C₃H₃BrN₂O₃ (P2₁/m, No. 11), +1% equibiaxial strain in (001)
functional: rVV10
electron band mass: 4.43 mₑ

MgHfTiO5 (Cmc21), +2.4% biaxial strain in the (001) plane
functional: PBEsol
remark: doubtful
electron band mass: 2.95 mₑ

InB6As7 (R3)
functional: GFN1-xTB (tight binding)
electron band mass: 0.32 mₑ

Ga₂SeTe₂ (Imm2, No. 44)
functional: HSE06
electron band mass: 0.16 mₑ

C16H10ZnN4O2 (P-1), at 2 GPa
functional: rVV10
remark: doubtful
electron band mass: 4.83 mₑ

C6H16I2N2Pd (C2/c), at 4 GPa
functional: r2SCAN+rVV10
electron band mass: 1.02 mₑ

C₂₀H₁₀I₈O₄ (P-1, No. 2)
functional: r2SCAN+D3(BJ)
remark: doubtful
electron band mass: 2.56 mₑ

ZrS₃ (zirconium trisulfide) (Cmcm, No. 63), at 3 GPa
functional: LDA
electron band mass: 0.71 mₑ